Relaxed structures from a DFT study of a Si vacancy near the interface of pseudomorphic Si on Si0.75Ge0.25(001)

They can include metastable forms and reference structures, such as a clean host or a free molecule. Learned potentials proposed many of the starting structures, and made any amorphous part.

A periodic cell (Ge30Si209, charge -4), relaxed in r2SCAN:
239
Lattice="12.287 0 0 0 12.287 0 0 0 32.6992" pbc="T T T"
Si 7.984 0.601 0.682
Si 11.664 1.871 0.687
Si 3.059 3.06 0.707
Si 6.734 4.325 0.685
Ge 10.431 5.523 0.708
Si 1.837 6.745 0.705
Si 5.515 7.997 0.705
Ge 9.197 9.215 0.708
Ge 0.627 10.401 0.686
Si 4.302 11.671 0.714
Si 6.165 6.166 2.049
Ge 0.015 0.028 2.08
Si 3.696 1.229 2.074
Ge 7.381 2.467 2.074
Si 11.072 3.668 2.097
Si 2.429 4.897 2.053
Si 9.84 7.378 2.114
Si 1.243 8.559 2.104
Si 4.904 9.831 2.082
Si 8.552 11.08 2.081
Si 5.526 1.817 3.449
Si 0.612 4.319 3.446
Ge 4.292 5.551 3.427
Si 7.988 6.778 3.427
Si 1.888 0.618 3.455
Si 9.255 3.062 3.465
Si 11.69 7.97 3.465
Si 3.072 9.224 3.457
Si 6.739 10.453 3.453
Ge 10.406 11.679 3.486
Si 6.157 0.011 4.826
Ge 8.623 4.929 4.838
Si 0.016 6.139 4.839
Si 3.658 7.394 4.827
Si 7.379 8.604 4.777
Si 11.088 9.806 4.812
Si 2.504 11.082 4.81
Si 9.824 1.263 4.877
Ge 1.235 2.464 4.851
Ge 4.93 3.666 4.863
Si 7.979 0.656 6.205
Si 6.785 4.301 6.249
Si 10.493 5.525 6.233
Si 1.853 6.752 6.204
Ge 5.548 7.967 6.188
Ge 9.238 9.178 6.188
Ge 0.642 10.471 6.203
Si 4.318 11.731 6.186
Si 11.659 1.852 6.25
Si 3.077 3.083 6.266
Si 0.025 0.04 7.62
Si 3.715 1.247 7.599
Si 7.396 2.474 7.6
Si 11.084 3.695 7.612
Si 2.475 4.932 7.596
Si 6.163 6.121 7.604
Si 9.835 7.328 7.596
Si 1.244 8.586 7.558
Ge 4.956 9.888 7.583
Ge 8.646 11.097 7.6
Si 8.007 6.727 8.949
Si 1.876 0.647 8.963
Si 5.556 1.882 8.956
Si 9.239 3.075 8.97
Si 0.645 4.318 8.969
Si 4.326 5.509 8.955
Ge 11.689 8.001 8.973
Ge 3.059 9.241 8.971
Si 6.807 10.464 8.982
Si 10.505 11.706 9.006
Si 9.864 1.254 10.348
Si 1.293 2.49 10.324
Si 4.943 3.698 10.344
Si 8.606 4.909 10.322
Si 0.061 6.147 10.348
Si 2.436 11.101 10.342
Ge 6.218 0.043 10.355
Ge 3.724 7.349 10.375
Ge 7.423 8.597 10.356
Si 11.091 9.868 10.378
Ge 11.737 1.854 11.731
Si 3.102 3.105 11.713
Si 6.789 4.313 11.704
Ge 10.459 5.585 11.706
Si 0.65 10.452 11.731
Ge 4.3 11.697 11.727
Si 8.079 0.645 11.765
Si 1.857 6.757 11.755
Si 5.583 7.961 11.757
Si 9.272 9.259 11.754
Si 3.679 1.274 13.087
Si 7.434 2.501 13.075
Si 2.503 4.93 13.103
Si 6.196 6.13 13.104
Si 9.856 7.428 13.12
Si 1.292 8.623 13.089
Ge 4.962 9.811 13.145
Si 8.68 11.083 13.134
Si 0.045 12.265 13.113
Ge 11.12 3.751 13.173
Si 1.879 0.598 14.443
Ge 5.566 1.862 14.455
Si 9.219 3.13 14.484
Si 0.716 4.388 14.539
Si 4.342 5.543 14.455
Si 8.029 6.781 14.463
Ge 11.727 8.053 14.509
Si 3.086 9.208 14.514
Si 6.847 10.46 14.494
Si 10.534 11.649 14.514
Ge 9.839 1.246 15.831
Ge 1.267 2.458 15.835
Si 4.949 3.727 15.842
Si 3.744 7.359 15.841
Si 7.458 8.613 15.841
Si 2.463 11.078 15.834
Si 6.167 12.275 15.841
Si 8.652 4.967 15.851
Ge 0.165 6.252 16.006
Si 11.212 9.884 15.975
Si 7.975 0.603 17.205
Si 11.681 1.867 17.221
Si 3.13 3.076 17.206
Si 6.794 4.336 17.187
Si 10.488 5.58 17.236
Si 5.583 8.021 17.157
Si 9.298 9.225 17.207
Si 4.321 11.641 17.16
Si 2.058 6.967 17.448
Si 0.828 10.379 17.396
Si 12.279 -0.001 18.514
Si 3.682 1.194 18.519
Si 7.368 2.462 18.529
Si 2.509 4.92 18.536
Si 6.174 6.175 18.533
Si 4.651 9.724 18.508
Si 8.537 11.026 18.544
Si 11.069 3.71 18.554
Si 9.986 7.439 18.608
Si 2.215 8.908 19.219
Si 6.601 10.376 19.805
Si 1.812 0.606 19.88
Si 5.517 1.821 19.869
Si 9.212 3.069 19.881
Si 0.634 4.332 19.887
Si 4.322 5.527 19.903
Si 8.046 6.786 19.867
Si 11.952 8.085 19.879
Si 10.418 11.644 19.869
Si 3.484 7.441 21.007
Si 2.312 10.868 20.996
Si 9.799 1.202 21.214
Si 1.21 2.461 21.212
Si 4.905 3.663 21.22
Si 8.581 4.915 21.22
Si 12.258 6.168 21.231
Si 7.295 8.591 21.198
Si 11.019 9.792 21.223
Si 6.084 12.227 21.186
Si 5.373 7.972 22.439
Si 4.168 11.57 22.424
Si 7.934 0.579 22.543
Si 1.833 6.73 22.549
Si 9.149 9.207 22.546
Si 0.571 10.447 22.544
Si 11.646 1.832 22.56
Si 3.049 3.057 22.565
Si 6.734 4.287 22.565
Si 10.422 5.516 22.565
Si 3.634 1.151 23.839
Si 4.852 9.803 23.847
Si 7.338 2.429 23.901
Si 11.024 3.67 23.916
Si 2.429 4.901 23.915
Si 6.063 6.158 23.851
Si 9.782 7.365 23.899
Si 1.193 8.587 23.883
Si 8.559 11.042 23.912
Si 12.256 12.274 23.912
Si 5.476 1.795 25.22
Si 7.923 6.75 25.226
Si 11.638 7.979 25.245
Si 3.033 9.201 25.24
Si 6.695 10.424 25.227
Si 1.814 0.601 25.252
Si 9.179 3.046 25.26
Si 0.586 4.287 25.264
Si 4.271 5.514 25.255
Si 10.409 11.663 25.261
Si 9.799 1.213 26.62
Si 1.206 2.445 26.613
Si 4.883 3.654 26.585
Si 8.553 4.904 26.59
Si 12.252 6.136 26.606
Si 3.654 7.363 26.601
Si 7.331 8.59 26.592
Si 11.03 9.818 26.608
Si 2.431 11.044 26.604
Si 6.104 12.263 26.598
Si 10.404 5.515 27.95
Si 7.949 0.596 27.959
Si 11.65 1.832 27.967
Si 3.051 3.064 27.963
Si 6.721 4.274 27.95
Si 1.815 6.753 27.959
Si 5.499 7.972 27.956
Si 9.18 9.206 27.952
Si 0.59 10.435 27.961
Si 4.269 11.662 27.965
Si 3.667 1.224 29.323
Si 7.344 2.441 29.317
Si 11.035 3.681 29.32
Si 2.439 4.913 29.314
Si 6.111 6.124 29.307
Si 9.797 7.36 29.307
Si 1.211 8.596 29.319
Si 4.896 9.817 29.312
Si 8.577 11.048 29.319
Si 12.273 12.279 29.32
Si 1.829 0.61 30.68
Si 5.508 1.838 30.687
Si 9.19 3.059 30.672
Si 0.602 4.298 30.672
Si 4.278 5.525 30.682
Si 7.954 6.747 30.662
Si 11.649 7.974 30.658
Si 3.063 9.204 30.675
Si 6.735 10.437 30.673
Si 10.428 11.671 30.669
Si 9.824 1.225 32.035
Si 1.221 2.459 32.033
Si 4.892 3.684 32.044
Si 8.562 4.906 32.013
Si 0.009 6.15 32.021
Si 3.674 7.369 32.048
Si 7.331 8.586 32.017
Si 11.043 9.819 31.996
Si 2.487 11.059 32.022
Si 6.134 12.279 32.039

A periodic cell (Ge30Si209, charge -3, net moment 1 μB), relaxed in r2SCAN:
239
Lattice="12.287 0 0 0 12.287 0 0 0 32.6992" pbc="T T T"
Si 7.983 0.601 0.683
Si 11.664 1.87 0.687
Si 3.059 3.06 0.707
Si 6.735 4.325 0.686
Ge 10.432 5.523 0.708
Si 1.838 6.745 0.705
Si 5.514 7.996 0.705
Ge 9.197 9.214 0.708
Ge 0.626 10.402 0.686
Si 4.303 11.671 0.713
Si 6.165 6.166 2.049
Ge 0.015 0.028 2.08
Si 3.696 1.229 2.073
Ge 7.38 2.466 2.074
Si 11.072 3.668 2.097
Si 2.43 4.898 2.053
Si 9.841 7.377 2.113
Si 1.243 8.559 2.102
Si 4.905 9.83 2.082
Si 8.553 11.08 2.08
Si 5.525 1.817 3.45
Si 0.612 4.318 3.447
Ge 4.292 5.551 3.427
Si 7.989 6.777 3.428
Si 1.887 0.618 3.455
Si 9.254 3.061 3.465
Si 11.691 7.97 3.464
Si 3.073 9.224 3.456
Si 6.739 10.453 3.452
Ge 10.406 11.678 3.486
Si 6.157 0.011 4.826
Ge 8.624 4.929 4.838
Si 0.016 6.139 4.839
Si 3.659 7.394 4.827
Si 7.379 8.604 4.777
Si 11.088 9.806 4.812
Si 2.504 11.082 4.81
Si 9.824 1.262 4.877
Ge 1.236 2.463 4.852
Ge 4.929 3.666 4.863
Si 7.978 0.656 6.206
Si 6.785 4.301 6.247
Si 10.493 5.525 6.232
Si 1.854 6.752 6.204
Ge 5.548 7.967 6.188
Ge 9.237 9.178 6.188
Ge 0.641 10.47 6.203
Si 4.318 11.73 6.186
Si 11.658 1.851 6.25
Si 3.077 3.083 6.266
Si 0.024 0.04 7.619
Si 3.716 1.246 7.6
Si 7.396 2.475 7.6
Si 11.083 3.696 7.612
Si 2.475 4.932 7.596
Si 6.164 6.122 7.603
Si 9.837 7.329 7.595
Si 1.245 8.587 7.558
Ge 4.956 9.888 7.583
Ge 8.646 11.096 7.599
Si 8.008 6.727 8.949
Si 1.876 0.647 8.963
Si 5.557 1.881 8.958
Si 9.239 3.076 8.97
Si 0.645 4.318 8.97
Si 4.327 5.51 8.955
Ge 11.689 8.001 8.972
Ge 3.06 9.24 8.971
Si 6.806 10.464 8.982
Si 10.505 11.705 9.006
Si 9.864 1.254 10.348
Si 1.292 2.491 10.325
Si 4.943 3.698 10.344
Si 8.607 4.91 10.324
Si 0.061 6.147 10.349
Si 2.436 11.102 10.342
Ge 6.218 0.041 10.356
Ge 3.725 7.349 10.374
Ge 7.424 8.598 10.355
Si 11.091 9.868 10.378
Ge 11.736 1.854 11.732
Si 3.102 3.104 11.712
Si 6.788 4.314 11.703
Ge 10.46 5.585 11.707
Si 0.65 10.453 11.731
Ge 4.3 11.697 11.727
Si 8.08 0.644 11.766
Si 1.857 6.757 11.754
Si 5.584 7.962 11.755
Si 9.272 9.259 11.754
Si 3.68 1.275 13.088
Si 7.434 2.502 13.074
Si 2.504 4.931 13.102
Si 6.196 6.132 13.104
Si 9.856 7.429 13.12
Si 1.292 8.623 13.089
Ge 4.963 9.812 13.145
Si 8.682 11.082 13.136
Si 0.045 12.266 13.113
Ge 11.122 3.751 13.174
Si 1.878 0.6 14.442
Ge 5.567 1.863 14.454
Si 9.219 3.13 14.484
Si 0.717 4.389 14.539
Si 4.342 5.544 14.456
Si 8.029 6.781 14.464
Ge 11.728 8.054 14.509
Si 3.086 9.209 14.514
Si 6.847 10.46 14.494
Si 10.537 11.648 14.517
Ge 9.839 1.246 15.831
Ge 1.268 2.459 15.835
Si 4.95 3.727 15.841
Si 3.745 7.361 15.842
Si 7.459 8.613 15.841
Si 2.465 11.079 15.832
Si 6.168 12.276 15.84
Si 8.652 4.968 15.851
Ge 0.165 6.253 16.006
Si 11.215 9.881 15.978
Si 7.975 0.603 17.204
Si 11.681 1.869 17.22
Si 3.131 3.076 17.205
Si 6.794 4.336 17.187
Si 10.489 5.58 17.236
Si 5.584 8.021 17.158
Si 9.299 9.225 17.208
Si 4.321 11.643 17.16
Si 0.832 10.382 17.397
Si 2.058 6.968 17.451
Si 12.277 0.001 18.514
Si 3.681 1.196 18.52
Si 7.368 2.463 18.529
Si 2.51 4.92 18.537
Si 6.175 6.175 18.534
Si 4.649 9.725 18.507
Si 8.537 11.025 18.543
Si 11.07 3.71 18.554
Si 9.988 7.439 18.607
Si 2.211 8.908 19.217
Si 6.6 10.376 19.805
Si 1.811 0.608 19.88
Si 5.516 1.821 19.869
Si 9.211 3.07 19.881
Si 0.634 4.332 19.887
Si 4.324 5.526 19.903
Si 8.046 6.787 19.868
Si 11.954 8.084 19.88
Si 10.416 11.644 19.868
Si 3.481 7.439 21.006
Si 2.311 10.866 20.991
Si 9.798 1.203 21.213
Si 1.209 2.461 21.214
Si 4.906 3.662 21.221
Si 8.581 4.915 21.22
Si 12.258 6.167 21.232
Si 7.295 8.592 21.198
Si 11.018 9.792 21.223
Si 6.083 12.228 21.186
Si 5.371 7.975 22.436
Si 4.167 11.567 22.422
Si 7.934 0.579 22.543
Si 9.149 9.207 22.545
Si 0.57 10.446 22.543
Si 11.645 1.832 22.561
Si 3.048 3.056 22.565
Si 6.734 4.287 22.565
Si 10.421 5.516 22.565
Si 1.832 6.729 22.551
Si 3.632 1.15 23.839
Si 6.061 6.159 23.849
Si 4.851 9.803 23.848
Si 7.338 2.428 23.901
Si 11.024 3.67 23.916
Si 2.43 4.9 23.916
Si 9.782 7.365 23.899
Si 1.193 8.587 23.884
Si 8.559 11.042 23.911
Si 12.256 12.273 23.912
Si 5.474 1.795 25.218
Si 7.921 6.751 25.224
Si 11.638 7.979 25.245
Si 3.032 9.201 25.24
Si 6.695 10.423 25.227
Si 1.813 0.601 25.253
Si 9.179 3.046 25.261
Si 0.585 4.286 25.264
Si 4.271 5.513 25.255
Si 10.408 11.662 25.259
Si 9.799 1.212 26.621
Si 1.206 2.445 26.614
Si 4.883 3.653 26.585
Si 8.552 4.905 26.589
Si 12.252 6.136 26.606
Si 3.655 7.363 26.601
Si 7.331 8.59 26.592
Si 11.029 9.818 26.608
Si 2.43 11.044 26.604
Si 6.103 12.264 26.597
Si 10.403 5.516 27.949
Si 7.948 0.596 27.959
Si 11.65 1.832 27.968
Si 3.051 3.063 27.963
Si 6.721 4.273 27.951
Si 1.815 6.752 27.959
Si 5.498 7.972 27.956
Si 9.18 9.205 27.953
Si 0.59 10.435 27.961
Si 4.269 11.662 27.965
Si 3.667 1.223 29.323
Si 7.345 2.441 29.318
Si 11.034 3.681 29.319
Si 2.44 4.912 29.314
Si 6.111 6.124 29.307
Si 9.797 7.36 29.307
Si 1.211 8.596 29.319
Si 4.896 9.816 29.312
Si 8.576 11.048 29.318
Si 12.273 12.279 29.321
Si 1.829 0.609 30.68
Si 5.508 1.837 30.687
Si 9.191 3.059 30.672
Si 0.601 4.299 30.671
Si 4.278 5.524 30.681
Si 7.954 6.747 30.661
Si 11.649 7.974 30.658
Si 3.063 9.204 30.675
Si 6.735 10.437 30.673
Si 10.428 11.671 30.669
Si 9.823 1.224 32.036
Si 1.22 2.459 32.033
Si 4.892 3.684 32.044
Si 8.562 4.905 32.014
Si 0.009 6.15 32.022
Si 3.674 7.369 32.047
Si 7.331 8.586 32.019
Si 11.043 9.819 31.997
Si 2.487 11.059 32.022
Si 6.134 12.279 32.039

A periodic cell (Ge30Si209, charge -3, net moment 1 μB), relaxed in r2SCAN:
239
Lattice="12.287 0 0 0 12.287 0 0 0 32.6992" pbc="T T T"
Si 7.99 0.604 0.684
Si 11.671 1.872 0.689
Si 3.067 3.061 0.708
Si 6.741 4.326 0.687
Ge 10.439 5.526 0.712
Si 1.846 6.747 0.708
Si 5.521 7.998 0.705
Ge 9.206 9.22 0.712
Ge 0.635 10.405 0.689
Si 4.309 11.673 0.713
Si 6.162 6.164 2.049
Ge 0.013 0.027 2.081
Si 3.693 1.228 2.074
Ge 7.378 2.466 2.075
Si 11.07 3.667 2.098
Si 2.428 4.896 2.054
Si 9.839 7.378 2.115
Si 1.241 8.559 2.103
Si 4.902 9.83 2.081
Si 8.551 11.081 2.082
Si 5.52 1.816 3.45
Si 0.607 4.317 3.447
Ge 4.287 5.549 3.427
Si 7.983 6.774 3.426
Si 1.881 0.618 3.456
Si 9.248 3.06 3.465
Si 11.686 7.97 3.466
Si 3.068 9.223 3.456
Si 6.733 10.451 3.45
Ge 10.402 11.678 3.487
Si 6.144 0.006 4.824
Ge 8.61 4.924 4.838
Si 0.003 6.135 4.84
Si 3.644 7.389 4.825
Si 7.364 8.598 4.773
Si 11.074 9.802 4.812
Si 2.49 11.078 4.808
Si 9.81 1.258 4.877
Ge 1.22 2.46 4.853
Ge 4.914 3.661 4.862
Si 7.961 0.65 6.203
Si 6.768 4.294 6.245
Si 10.476 5.519 6.232
Si 1.838 6.747 6.203
Ge 5.531 7.961 6.183
Ge 9.219 9.169 6.182
Ge 0.626 10.467 6.202
Si 4.301 11.726 6.182
Si 11.64 1.848 6.251
Si 3.058 3.079 6.264
Si 0 0.033 7.617
Si 3.69 1.24 7.595
Si 7.37 2.465 7.598
Si 11.056 3.689 7.615
Si 2.45 4.925 7.597
Si 6.136 6.113 7.598
Si 9.811 7.32 7.594
Si 1.22 8.58 7.556
Ge 4.927 9.879 7.575
Ge 8.617 11.082 7.591
Si 7.976 6.718 8.945
Si 1.851 0.64 8.961
Si 5.527 1.873 8.953
Si 9.207 3.067 8.971
Si 0.617 4.31 8.971
Si 4.3 5.502 8.954
Ge 11.662 7.992 8.97
Ge 3.032 9.232 8.968
Si 6.773 10.453 8.973
Si 10.473 11.688 8.993
Ge 6.174 0.025 10.346
Si 9.824 1.229 10.331
Si 1.263 2.48 10.325
Si 4.91 3.687 10.341
Si 8.56 4.901 10.325
Si 0.024 6.137 10.349
Ge 7.381 8.586 10.347
Si 2.4 11.09 10.338
Ge 3.688 7.34 10.372
Si 11.056 9.857 10.373
Si 8.032 0.629 11.746
Ge 11.698 1.816 11.708
Si 3.073 3.097 11.715
Si 6.738 4.311 11.716
Ge 10.416 5.571 11.698
Si 9.227 9.247 11.738
Si 0.615 10.437 11.728
Ge 4.259 11.683 11.726
Si 1.821 6.746 11.753
Si 5.542 7.953 11.755
Si 3.641 1.26 13.087
Si 7.388 2.48 13.062
Ge 11.064 3.704 13.129
Si 2.466 4.923 13.105
Si 6.122 6.13 13.125
Si 9.8 7.418 13.105
Si 1.247 8.608 13.09
Ge 4.909 9.795 13.149
Si 8.631 11.072 13.115
Si 0.014 12.246 13.115
Si 1.851 0.576 14.455
Ge 5.525 1.86 14.45
Si 9.177 3.097 14.463
Si 0.651 4.324 14.476
Si 4.259 5.579 14.511
Si 7.972 6.771 14.457
Ge 11.669 8.025 14.488
Si 3.033 9.194 14.529
Si 6.799 10.454 14.48
Si 10.485 11.627 14.491
Ge 9.824 1.228 15.822
Ge 1.24 2.445 15.827
Si 4.899 3.728 15.836
Si 8.583 4.93 15.817
Si 7.383 8.605 15.834
Si 6.146 12.275 15.832
Ge 0.057 6.148 15.909
Si 3.57 7.376 15.946
Si 11.159 9.866 15.945
Si 2.419 11.052 15.857
Si 7.963 0.599 17.198
Si 11.672 1.845 17.219
Si 3.094 3.091 17.207
Si 6.748 4.32 17.174
Si 10.409 5.521 17.183
Si 5.508 8.006 17.167
Si 9.246 9.204 17.181
Si 4.299 11.663 17.157
Si 0.762 10.319 17.376
Si 1.724 6.942 17.468
Si 3.692 1.222 18.518
Si 7.365 2.464 18.521
Si 11.05 3.693 18.537
Si 2.433 4.944 18.517
Si 6.128 6.161 18.523
Si 9.871 7.369 18.546
Si 4.876 9.831 18.535
Si 8.609 11.043 18.531
Si 0.03 12.262 18.497
Si 11.888 7.935 19.657
Si 2.877 9.233 19.656
Si 1.842 0.617 19.872
Si 5.526 1.847 19.873
Si 9.213 3.058 19.876
Si 0.618 4.293 19.884
Si 4.275 5.547 19.868
Si 7.992 6.759 19.855
Si 6.747 10.437 19.856
Si 10.48 11.643 19.857
Si 3.619 7.453 21.113
Si 11.133 9.73 21.099
Si 9.838 1.199 21.207
Si 1.229 2.451 21.218
Si 4.907 3.702 21.212
Si 8.597 4.913 21.214
Si 12.273 6.163 21.176
Si 7.37 8.597 21.209
Si 2.469 11.024 21.158
Si 6.146 12.282 21.213
Si 10.454 5.524 22.549
Si 1.839 6.765 22.522
Si 5.485 7.99 22.511
Si 9.263 9.202 22.503
Si 0.619 10.428 22.514
Si 4.286 11.667 22.54
Si 7.993 0.602 22.561
Si 11.673 1.831 22.564
Si 3.069 3.076 22.565
Si 6.754 4.299 22.563
Si 3.687 1.222 23.903
Si 7.374 2.45 23.909
Si 11.055 3.68 23.908
Si 2.455 4.932 23.895
Si 6.126 6.157 23.889
Si 9.832 7.369 23.893
Si 1.229 8.599 23.889
Si 4.912 9.826 23.891
Si 8.622 11.032 23.887
Si 0.002 12.261 23.892
Si 7.982 6.759 25.243
Si 3.069 9.213 25.248
Si 6.765 10.432 25.24
Si 1.84 0.607 25.251
Si 5.529 1.837 25.259
Si 9.215 3.065 25.264
Si 0.616 4.304 25.254
Si 4.298 5.53 25.255
Si 11.675 7.985 25.25
Si 10.448 11.664 25.256
Si 9.83 1.22 26.614
Si 1.229 2.456 26.605
Si 4.915 3.685 26.608
Si 8.595 4.914 26.606
Si 12.284 6.144 26.611
Si 3.684 7.373 26.607
Si 7.373 8.596 26.606
Si 11.06 9.823 26.612
Si 2.459 11.055 26.608
Si 6.148 12.275 26.604
Si 7.985 0.607 27.965
Si 11.675 1.844 27.966
Si 3.074 3.071 27.963
Si 6.754 4.297 27.965
Si 10.439 5.524 27.962
Si 1.843 6.759 27.964
Si 5.529 7.982 27.96
Si 9.215 9.213 27.966
Si 0.618 10.442 27.964
Si 4.302 11.669 27.964
Si 0.006 0 29.319
Si 3.689 1.229 29.321
Si 7.367 2.451 29.32
Si 11.057 3.685 29.326
Si 2.459 4.916 29.317
Si 6.135 6.139 29.32
Si 9.823 7.366 29.318
Si 1.232 8.602 29.322
Si 4.918 9.823 29.315
Si 8.6 11.056 29.326
Si 1.847 0.614 30.679
Si 5.526 1.843 30.686
Si 9.209 3.066 30.677
Si 0.621 4.303 30.676
Si 4.295 5.529 30.684
Si 7.975 6.757 30.671
Si 11.671 7.98 30.665
Si 3.082 9.209 30.676
Si 6.754 10.443 30.676
Si 10.449 11.679 30.673
Si 9.834 1.229 32.039
Si 1.231 2.459 32.035
Si 4.902 3.686 32.044
Si 8.572 4.91 32.019
Si 0.02 6.152 32.026
Si 3.683 7.371 32.049
Si 7.343 8.592 32.025
Si 11.055 9.825 32.001
Si 2.497 11.061 32.022
Si 6.143 12.283 32.04

A periodic cell (Ge30Si209, charge -2), relaxed in r2SCAN:
239
Lattice="12.287 0 0 0 12.287 0 0 0 32.6992" pbc="T T T"
Si 7.995 0.606 0.684
Si 11.678 1.872 0.689
Si 3.073 3.064 0.706
Si 6.748 4.329 0.686
Ge 10.446 5.528 0.712
Si 1.854 6.75 0.705
Si 5.529 8.004 0.701
Ge 9.213 9.223 0.711
Ge 0.643 10.408 0.685
Si 4.316 11.676 0.709
Si 6.161 6.166 2.047
Ge 0.012 0.025 2.08
Si 3.691 1.227 2.072
Ge 7.375 2.465 2.075
Si 11.068 3.666 2.098
Si 2.428 4.896 2.053
Si 9.838 7.376 2.113
Si 1.24 8.559 2.1
Si 4.902 9.83 2.079
Si 8.55 11.079 2.081
Si 5.515 1.812 3.45
Si 0.603 4.314 3.448
Ge 4.284 5.547 3.427
Si 7.979 6.771 3.427
Si 1.876 0.615 3.456
Si 9.242 3.056 3.466
Si 11.683 7.967 3.465
Si 3.064 9.22 3.454
Si 6.729 10.447 3.452
Ge 10.398 11.674 3.486
Si 6.132 -0.001 4.824
Ge 8.597 4.918 4.84
Si 12.277 6.13 4.842
Si 3.633 7.383 4.825
Si 7.349 8.589 4.777
Si 11.061 9.795 4.815
Si 2.477 11.072 4.808
Si 9.797 1.251 4.879
Ge 1.206 2.454 4.854
Ge 4.901 3.656 4.861
Si 7.945 0.64 6.205
Si 6.752 4.285 6.247
Si 10.461 5.511 6.235
Si 1.824 6.74 6.205
Ge 5.514 7.948 6.188
Ge 9.203 9.159 6.186
Ge 0.61 10.458 6.202
Si 4.286 11.716 6.181
Si 11.623 1.84 6.252
Si 3.042 3.072 6.264
Si 12.263 0.021 7.616
Si 3.666 1.228 7.594
Si 7.347 2.452 7.6
Si 11.033 3.679 7.619
Si 2.428 4.915 7.6
Si 6.11 6.096 7.607
Si 9.785 7.308 7.599
Si 1.196 8.57 7.558
Ge 4.902 9.866 7.575
Ge 8.59 11.068 7.594
Si 1.825 0.626 8.959
Si 5.499 1.858 8.954
Si 9.179 3.054 8.976
Si 0.594 4.298 8.974
Si 4.271 5.479 8.968
Si 7.945 6.702 8.954
Ge 11.636 7.98 8.973
Ge 3.007 9.218 8.97
Si 6.741 10.438 8.976
Si 10.446 11.673 8.991
Ge 6.128 0.008 10.346
Si 9.791 1.21 10.331
Si 1.234 2.463 10.325
Si 8.52 4.881 10.335
Si 2.364 11.075 10.338
Si 4.872 3.655 10.358
Si 12.276 6.122 10.353
Ge 3.655 7.324 10.376
Ge 7.34 8.571 10.354
Si 11.021 9.842 10.376
Si 7.985 0.618 11.736
Ge 11.668 1.799 11.7
Si 3.035 3.049 11.738
Si 6.694 4.291 11.732
Ge 10.377 5.553 11.7
Si 9.186 9.233 11.739
Si 0.579 10.42 11.729
Ge 4.214 11.663 11.735
Si 1.788 6.725 11.755
Si 5.498 7.937 11.77
Si 3.582 1.204 13.137
Si 7.344 2.454 13.072
Ge 11.022 3.676 13.121
Si 2.436 4.894 13.098
Si 6.075 6.115 13.142
Si 9.748 7.399 13.104
Si 1.201 8.586 13.09
Si 8.562 11.062 13.1
Si 12.26 12.231 13.113
Ge 4.853 9.78 13.166
Si 0.622 4.281 14.449
Si 10.409 11.652 14.446
Si 1.782 0.499 14.523
Ge 5.484 1.821 14.47
Si 9.135 3.086 14.466
Si 4.21 5.547 14.528
Si 7.923 6.76 14.471
Ge 11.618 8.004 14.477
Si 6.742 10.439 14.489
Si 2.972 9.161 14.55
Ge 9.774 1.222 15.83
Ge 1.212 2.424 15.834
Si 4.884 3.702 15.843
Si 8.561 4.922 15.823
Si 7.304 8.593 15.843
Ge 0.005 6.095 15.862
Si 10.993 9.871 15.861
Si 6.078 12.233 15.866
Si 3.519 7.352 15.966
Si 2.307 10.936 15.963
Si 7.916 0.579 17.213
Si 11.637 1.852 17.219
Si 3.086 3.057 17.204
Si 6.734 4.313 17.179
Si 10.386 5.538 17.184
Si 5.448 7.982 17.196
Si 9.166 9.184 17.174
Si 4.218 11.603 17.208
Si 1.654 6.834 17.441
Si 0.452 10.258 17.407
Si 3.672 1.2 18.537
Si 7.361 2.464 18.528
Si 11.062 3.716 18.537
Si 2.474 4.906 18.527
Si 6.199 6.177 18.534
Si 10.103 7.472 18.514
Si 8.557 11.025 18.544
Si 12.242 12.279 18.527
Si 4.745 9.761 18.596
Si 0.316 8.297 19.209
Si 8.141 6.824 19.799
Si 1.824 0.589 19.881
Si 5.525 1.839 19.879
Si 9.22 3.088 19.871
Si 0.648 4.31 19.89
Si 4.333 5.554 19.875
Si 2.789 9.116 19.893
Si 6.684 10.411 19.871
Si 10.424 11.672 19.895
Si 0.154 6.342 20.991
Si 11.275 9.761 20.996
Si 9.837 1.246 21.218
Si 1.248 2.452 21.217
Si 4.944 3.705 21.216
Si 8.661 4.974 21.183
Si 3.725 7.403 21.231
Si 7.445 8.605 21.194
Si 2.486 11.042 21.232
Si 6.161 12.285 21.221
Si 10.579 5.637 22.419
Si 9.376 9.222 22.427
Si 6.813 4.329 22.542
Si 5.596 7.993 22.547
Si 8.011 0.62 22.564
Si 11.693 1.858 22.565
Si 3.097 3.083 22.564
Si 1.887 6.754 22.55
Si 0.624 10.476 22.551
Si 4.323 11.686 22.568
Si 11.111 3.765 23.838
Si 9.893 7.397 23.846
Si 8.685 11.036 23.846
Si 0.023 0.016 23.919
Si 3.717 1.244 23.917
Si 7.408 2.479 23.901
Si 2.487 4.927 23.916
Si 6.185 6.155 23.909
Si 1.262 8.617 23.885
Si 4.962 9.834 23.899
Si 9.269 3.115 25.218
Si 8.049 6.774 25.226
Si 11.71 8.002 25.242
Si 3.104 9.225 25.244
Si 6.825 10.445 25.221
Si 1.869 0.633 25.265
Si 5.565 1.864 25.259
Si 0.641 4.316 25.255
Si 4.337 5.538 25.258
Si 10.472 11.687 25.259
Si 6.19 0.003 26.587
Si 9.86 1.26 26.591
Si 1.25 2.474 26.615
Si 4.945 3.699 26.617
Si 8.637 4.932 26.597
Si 0.024 6.16 26.608
Si 3.714 7.384 26.604
Si 7.416 8.607 26.591
Si 11.088 9.838 26.606
Si 2.49 11.068 26.604
Si 5.564 7.994 27.946
Si 8.015 0.636 27.951
Si 11.696 1.856 27.967
Si 3.097 3.087 27.966
Si 6.79 4.314 27.96
Si 10.469 5.537 27.964
Si 1.87 6.77 27.961
Si 9.244 9.226 27.962
Si 0.644 10.453 27.959
Si 4.337 11.681 27.95
Si 0.023 0.007 29.315
Si 3.71 1.237 29.314
Si 7.388 2.466 29.319
Si 11.076 3.695 29.328
Si 2.478 4.928 29.32
Si 6.159 6.152 29.313
Si 9.843 7.377 29.316
Si 1.252 8.611 29.318
Si 4.943 9.833 29.303
Si 8.623 11.075 29.311
Si 1.865 0.62 30.672
Si 5.542 1.853 30.682
Si 9.225 3.074 30.678
Si 0.637 4.31 30.677
Si 4.315 5.54 30.68
Si 7.993 6.767 30.669
Si 11.688 7.988 30.663
Si 3.103 9.217 30.668
Si 6.774 10.456 30.666
Si 10.465 11.686 30.669
Si 6.153 0.003 32.035
Si 9.842 1.232 32.04
Si 1.242 2.462 32.033
Si 4.911 3.693 32.042
Si 8.582 4.916 32.019
Si 0.028 6.157 32.027
Si 3.695 7.378 32.045
Si 7.354 8.602 32.02
Si 11.064 9.829 32.002
Si 2.507 11.065 32.017
